DFT results

formula  system  theory  remark  mean Bader charge of the cations in cation layer 7 from the face the polarization points toward [e]  mean Bader charge of the cations in cation layer 8 from the face the polarization points toward [e]
vacuum-separated Hf0.5Zr0.5O2 (101) slab containing 8 cation planes and constructed from the non-centrosymmetric orthorhombic structure (space group Pca2_1)  polar axis c, Hf and Zr in alternate planes, 1×2 cell, with 1 × (O²⁻ added on the positive face and O²⁻ taken off on the negative face) per 74 Å² cell  r2SCAN+rVV10  not checked against measurements  2.66  2.59